Q: What does scalar-relativistic r²SCAN give for a free pair of neutral beryllium and manganese atoms (lowest-energy state found, zero impact parameter, as a function of c.m. collision energy) (remark: not checked against measurements)?
A: The classical turning point at 1 eV is 1.673 Å, the classical turning point at 3 eV is 1.421 Å, the classical turning point at 10 eV is 1.125 Å, the classical turning point at 30 eV is 0.889 Å, the classical turning point at 100 eV is 0.662 Å and the classical turning point at 300 eV is 0.4621 Å.